DFT results

scalar-relativistic r2SCAN predicts that the nitrogen–cadmium neutral-atom pair in isolation (lowest electronic state found, interaction energy divided by the bare nuclear Coulomb repulsion) (remark: not checked against measurements) has a screening function (0.45 Å apart) of 0.0878, a screening function (0.5 Å apart) of 0.0723, a screening function (0.6 Å apart) of 0.0480, a screening function (0.7 Å apart) of 0.0319, a screening function (0.8 Å apart) of 0.0217 and a screening function (0.9 Å apart) of 0.0151.

LC-ωPBE-D3(BJ)/SMD//B3LYP-D4 gives the aqueous reaction HF + H8Si4 (SMILES [SiH2]1[SiH2][SiH2][SiH2]1) → SiH2F(SiH2SiH2SiH3) (in pure water, 1 M undissociated molecules, continuum solvation only) (remark: checked against only a few measurements; the continuum hydrates HF too weakly) a Gibbs energy of reaction at 25 °C of -121.5 kJ/mol.

rev-vdW-DF2 predicts that adsorbed B atom on W(110) has a shortest bond from adsorbate B to surface W of 2.10 Å.

LDA gives wurtzite-type AlN with gallium substituted on 33.3% of the cation sites (zero stress, single Al₃₂Ga₁₆N₄₈ SQS, homogeneous polarization switching via the nonpolar h-BN-like phase) (remark: not checked against measurements) a switching barrier of 322.1 meV per formula unit and an energy of the reversed state relative to the start, with the dopants left in place of 0.0 meV per formula unit.

r²SCAN gives the asymmetric 43.1° grain boundary (3 -15 5)/(13 -9 3) (Σ37) in CsCl-type NiAl a radius of the largest interstitial hole, to the nearest nucleus of 2.09 Å.

r²SCAN predicts that N_O + H near the interface of amorphous Al₂O₃ on amorphous InGaZnO₄ (at a depth of 2.7 Å in amorphous InGaZnO₄ from interface 2) (remark: one site in one model; one charge is only metastable; the glass itself may hold the carrier; includes a wider rearrangement of the stack; an unsure charge correction; its depth differs with its charge; the same calculation in HSE06 missed its lab check) has a transition level above valence band of amorphous InGaZnO4 (+2/+1) of 2.00 eV.

HSE06 gives Crᵢ in diamond (C) (most stable configuration on the diffusion path) (remark: a rival form or path lies close; the same calculation in r2SCAN missed its lab check) a relaxation volume (charge 0) of 16.6 Å³.

DD-RSH-CAM gives Nb_Hf in HfO₂ in No. 29 (remark: this method missed its lab check on levels) a zero phonon line (hole capture at charge 0) of 4.41 eV, a relaxation energy (hole capture at charge 0) of 1.04 eV, a mean phonon energy (hole capture at charge 0) of 76 meV, a lower bound on the Huang Rhys factor (hole capture at charge 0) of 13.7, a classical barrier to nonradiative capture (hole capture at charge 0) of 2.72 eV and an emission peak if radiative (hole capture at charge 0) of 3.37 eV.

rev-vdW-DF2 with HSE06 band edges predicts that As_Ti in cubic O₃SrTi (chemical potentials referenced to the elemental phases) (remark: not checked against measurements) has a formation energy with Fermi level in mid gap of 5.50 eV and a most stable charge with Fermi level in mid gap of 1 e.

scalar-relativistic r2SCAN gives the phosphorus–silver neutral-atom pair in isolation (lowest electronic state identified) a highest occupied orbital energy (1.2 Å apart) of -5.42 eV, a highest occupied orbital energy (1.3 Å apart) of -5.56 eV, a highest occupied orbital energy (1.4 Å apart) of -5.65 eV, a highest occupied orbital energy (1.5 Å apart) of -5.71 eV, a highest occupied orbital energy (1.6 Å apart) of -5.74 eV and a highest occupied orbital energy (1.8 Å apart) of -5.72 eV.

r2SCAN ΔSCF on r2SCAN+rVV10 geometries predicts that a C atom (bonded to 3 H and Si; one of 3 alike) of intact adsorbed SiMe3(NMe2) on bare Cu(111) (coverage 1.14 per nm²) (remark: its lab check passed, but had no case like this; the hole is probably overscreened in this small cell) has a core-level C 1s binding energy (from the Fermi level, calibrated to one measured line) of 284.15 eV.

HISS gives an N dangling bond (backed by three Ga) with added F near the interface of Al2O3 on GaN(0001) (1.3 Å inside GaN from interface 2, Al₂O₃/GaN on the (0001̄) N face) (remark: one site in one model; the site was built around H, so may be tight; a lower structure may be missing; the passivant doesn't stay bonded at the defect; the defect moves or rebonds away from this site; not checked against measurements) a binding energy (positive if bound) relative to a free F atom (charge -1 before and after) of 2.51 eV, a binding energy (positive if bound) relative to a free F atom (Fermi level at mid-gap of GaN) of 2.51 eV and a binding energy (positive if bound) relative to a free F atom (Fermi level at the CBM of GaN) of 4.09 eV.

DD-RSH-CAM predicts that Oᵢ in wurtzite CdS (remark: a lower state may be missing; this method missed its lab check) has a highest stable charge of 1 e and a lowest stable charge of 0.00 e.

LDA predicts that a (111) superlattice of perovskite SrTiO3 and SrHfO3 (2 and 2 cation planes in turn, stress-free, space group Pc, pseudocubic axes a ≤ b ≤ c, single domain at 0 K and fixed strain) (remark: the same calculation in r2SCAN+rVV10 missed its lab check; omits the quantum motion that keeps real SrTiO3 non-polar) has a mean static permittivity of 79.1, a static permittivity normal to the layers of 58.7, a static permittivity along a of 78.3, a static permittivity along b of 79.6 and a static permittivity along c of 79.6.

HSE06 gives Fe_Si in sinoite (N₂OSi₂) (charge -2, spin 2, about C1 symmetry, nucleus: O with 1 Si at 1.56 Å and 1 Fe at 1.88 Å, 1.88 Å from the atom with the most spin) a net p spin on the atom (in its PAW sphere) of 0.051 electrons.

LC-ωPBE-D3(BJ)/SMD//B3LYP-D4 predicts that the bond-cleaving attack of water, assisted by H₃PO₄, on the Si–O bond of the SiON cluster model Si(NH₂)(OH)₂-OSiH₃ in the aqueous phase (associative pathway, 3 additional explicit waters, etchant concentration 1 mol/L) (remark: this method missed its lab check) has a Gibbs energy of the product complex relative to the separated reactants (25 °C) of 18.8 kJ/mol.